DFT results

DFT-r2SCAN predicts that Mg2NiS4 (Cmmm, #65) has a formation energy of -1.03 eV per atom.

DFT-HSE06 predicts that Al5NP3As (Imm2, #44) (remark: doubtful: it includes the strain energy of another functional's geometry) has a formation energy of -0.69 eV per atom.